First-principles data

transition-state theory on optB88-vdW//r2SCAN+rVV10 (no better than guessing on published processes) run on H/Ge(100)-(2×1) (1 H per dimer atom) vs a-SiO₂ (OH density 4.1 nm⁻²), initial uptake of (tert-butyl)phosphine with no inhibitor, precursor at 10 Pa (remark: r2SCAN+rVV10 missed its lab check on sticking probabilities; first steps on ideal surfaces, not a film's selectivity; one patch of a glass that a learned potential made; the limits are for a further step that takes 1 s or no time; the slab has a lower form; this approach missed its lab check on selectivity; uptake on SiO2 may be too low) finished: decadic logarithm of the rate of uptake on H-terminated Ge normalised to that on SiO₂ (lower bound, 400 °C) = 3.0, decadic logarithm of the rate of uptake on H-terminated Ge normalised to that on SiO₂ (lower bound, 500 °C) = 2.7, decadic logarithm of the rate of uptake on H-terminated Ge normalised to that on SiO₂ (lower bound, 600 °C) = 3.5, upper-bound log10 relative uptake rate on H-passivated Ge with respect to SiO₂ at 400 °C = 10.0, upper-bound log10 relative uptake rate on H-passivated Ge with respect to SiO₂ at 500 °C = 8.9, upper-bound log10 relative uptake rate on H-passivated Ge with respect to SiO₂ at 600 °C = 8.0